DFT results

CrZnCs2S4 (Fddd) by r2SCAN+rVV10 -> 5p orbital population per Cs atom (occupied states) 6.0, occupied Cs 5p band center relative to the valence band maximum -8.18 eV, 3d orbital population per Zn atom (occupied states) 10, occupied Zn 3d band center relative to the valence band maximum -6.59 eV, 3d orbital population per Cr atom (occupied states) 4.8, occupied Cr 3d band center relative to the valence band maximum -2.53 eV
Ga4NiSc (Cmcm) by DFT (r2SCAN) -> 4p orbital population per Ga atom (occupied states) 2.2, occupied Ga 4p band center relative to the Fermi level -4.04 eV
PdRh6Ru (P4/mmm), Mössbauer hyperfine parameters of 99Ru by DFT (r2SCAN) -> ruthenium isomer shift referenced to metallic ruthenium -0.06 mm/s, quadrupole coupling eQV_zz at the Ru site -0.06 mm/s, electric field gradient Vzz at Ru -0.76 ×10²¹ V/m², electric field gradient asymmetry η at the ruthenium nucleus 0.00
V2PaBiO8 (I-4m2) by DFT (r2SCAN) -> 5f orbital population per Pa atom (occupied states) 1.5, occupied Pa 5f band center relative to the Fermi level -4.19 eV, 3d orbital population per V atom (occupied states) 3.0, occupied V 3d band center relative to the Fermi level -4.98 eV, 2p orbital population per O atom (occupied states) 4.8, occupied O 2p band center relative to the Fermi level -5.28 eV
Cu5PSe4Cl2 (Amm2) by r2SCAN shifted to the HSE06 gap -> calculated optical absorption onset relative to Eg 0.08 eV, E_onset (direct absorption, α = 10/μm) 2.25 eV, direct contribution to the absorption coefficient at 589 nm 5.1 per μm, ideal PCE at 0.5 μm absorber thickness (direct transitions only) 23.6 %
NiZr3Ge2 (Pnma) by DFT (r2SCAN) -> volume per atom 18.3 Å^3/atom
Al3Sr2O6F (P-1) by DFT (r2SCAN) -> modulus of rigidity 49.8 GPa, Young's modulus of elasticity 125 GPa, negative ratio of transverse to axial strain 0.26, crystal density 3.74 g cm⁻³, bulk modulus under hydrostatic loading 86.1 GPa, universal elastic anisotropy index 0.10
Ti5P2Te4 (R-3m) by r2SCAN+rVV10 -> ε1 at 633 nm 2.9, imaginary part of the dielectric function at 633 nm 16
SrTlIO6 (P-31c) by DFT (r2SCAN) -> mean Tl Bader volume 16.4 Å³, mean Sr Bader volume 18.0 Å³, mean I Bader volume 8.5 Å³, mean O Bader volume 15.8 Å³
Au4Mg2Ba3 (C2/m) by DFT (r2SCAN) -> ρλ along the worst axis 28.2 ×10⁻¹⁶ Ω m²
Pd2NdAs2 (I4/mmm) by DFT (r2SCAN) -> lightness in the CIE L*a*b* color space 75, a* value 2, colour coordinate b* 3, CIELAB chroma C* 4
AlIrNiMn (F-43m) by DFT (r2SCAN) -> mean Mn Bader volume 9.9 Å³, mean Ni Bader volume 13.3 Å³, mean Ir Bader volume 23.9 Å³, mean Al Bader volume 5.2 Å³